compound	symmetry	system	theory	remark	result
BN	F-43m	nearest-neighbor Mg_B–Si_B pair, charge 0, atom: Mg with 4 N at 1.80 to 1.85 Å, part of the defect	r²SCAN ΔSCF	such values missed their lab check, which had only other elements; the frozen core may make Mg's shifts 10 to 20% too large	Mg 2p XPS chemical shift vs. Mg on the B site (q = -1) 0.83 eV; initial-state term of ΔEB(Mg 2p) (reference: Mg on the B site, defect charge -1) 0.83 eV; final-state contribution to the Mg 2p core-level shift relative to Mg on the B site in charge state -1 0.00 eV
zinc blende InP	F-43m	nearest-neighbor Mg_In–N_P pair, charge -1, atom: Mg with 1 N at 2.10 Å and 3 P at 2.57 Å, part of the defect	r²SCAN ΔSCF	such values missed their lab check, which had only other elements; one k-point can split like atoms by about 0.3 eV; the frozen core may make Mg's shifts 10 to 20% too large	Mg 2p XPS chemical shift vs. Mg on the In site (q = -1) 0.33 eV; initial-state term of ΔEB(Mg 2p) (reference: Mg on the In site, defect charge -1) 0.20 eV; final-state contribution to the Mg 2p core-level shift relative to Mg on the In site in charge state -1 0.13 eV
anatase TiO2	I41/amd	Mg on Ti's site next to Y on Ti's site, charge -1, atom: Mg with 6 O at 1.91 to 2.10 Å, part of the defect	r²SCAN ΔSCF	such values missed their lab check, which had only other elements; the frozen core may make Mg's shifts 10 to 20% too large	Mg 2p XPS chemical shift vs. Mg on the Ti site (q = -2) 0.18 eV; initial-state term of ΔEB(Mg 2p) (reference: Mg on the Ti site, defect charge -2) 0.18 eV; final-state contribution to the Mg 2p core-level shift relative to Mg on the Ti site in charge state -2 0.00 eV
monoclinic HfO2	P21/c	In on Hf's site next to Mg on Hf's site, charge -1, atom: Mg with 7 O at 2.03 to 2.31 Å, part of the defect	PBEsol ΔSCF on r²SCAN geometries	such values missed their lab check, which had only other elements; the frozen core may make Mg's shifts 10 to 20% too large	Mg 2p XPS chemical shift vs. Mg on the Hf site (q = -2) 0.40 eV
zinc blende GaAs	F-43m	nearest-neighbor Mg_Ga–V_As pair, charge -2, atom: Mg with 3 As at 2.61 to 2.72 Å and 2 Ga at 2.89 to 3.30 Å, part of the defect	r²SCAN ΔSCF	such values missed their lab check, which had only other elements; one k-point can split like atoms by about 0.3 eV; the frozen core may make Mg's shifts 10 to 20% too large	Mg 2p XPS chemical shift vs. Mg on the Ga site (q = -1) 0.54 eV; initial-state term of ΔEB(Mg 2p) (reference: Mg on the Ga site, defect charge -1) 0.72 eV; final-state contribution to the Mg 2p core-level shift relative to Mg on the Ga site in charge state -1 -0.18 eV
beta-Si3N4	-	nearest-neighbor Mg_Si–Mg_Si pair, charge -2, atom: Mg with 4 N at 1.92 to 2.04 Å, part of the defect	r²SCAN ΔSCF	such values missed their lab check, which had only other elements; the frozen core may make Mg's shifts 10 to 20% too large	Mg 2p XPS chemical shift vs. Mg on the Si site (q = -2) 0.55 eV; initial-state term of ΔEB(Mg 2p) (reference: Mg on the Si site, defect charge -2) 0.56 eV; final-state contribution to the Mg 2p core-level shift relative to Mg on the Si site in charge state -2 -0.01 eV
ZrHfO4	Pc	nearest-neighbor Mg_Hf–Ti_Hf pair, polar orthorhombic phase, Hf and Zr in alternate (001) planes, charge 0, atom: Mg with 7 O at 2.00 to 2.56 Å, part of the defect	r²SCAN ΔSCF	such values missed their lab check, which had only other elements; the frozen core may make Mg's shifts 10 to 20% too large	Mg 2p XPS chemical shift vs. Mg on the Hf site (q = -2) 0.26 eV; initial-state term of ΔEB(Mg 2p) (reference: Mg on the Hf site, defect charge -2) 0.28 eV; final-state contribution to the Mg 2p core-level shift relative to Mg on the Hf site in charge state -2 -0.02 eV